DFT results

saddle point for acidic hydrolysis of the Ti-O bond in Ti(OH)₃-OTi(OH)₃, a cluster model of TiO₂, by H₃O⁺ in water, 1 further explicit water, etchant at 1 mol/L, hydrolysis; at this point: Ti-O breaks | ωB97M-V/SMD//B3LYP-D4 | Ti–O(leaving group) Wiberg bond index: 0.06 | charge of the central Ti in Knizia's intrinsic atomic orbital scheme: 1.43 e | IAO atomic charge on the departing O atom: -0.80 e